DFT results

- Ba₂NiO₄ (space group I4/mmm), (001) surface, slab thickness = 19.3 Å: DFT (LDA) work function 3.3 eV
- In4Se3S, Cl substituting for S (site 2 of 2) in a sheet, 1 in 4: DFT (r2SCAN) work function 4.1 eV
- Nb₃Rh₇ (space group C2/m), (100) surface, slab thickness = 20.6 Å: DFT-PBEsol work function 4.1 eV
- TiTaSb (space group I4/mmm), (100) surface, slab thickness = 6.0 Å: DFT (r2SCAN) work function 4.2 eV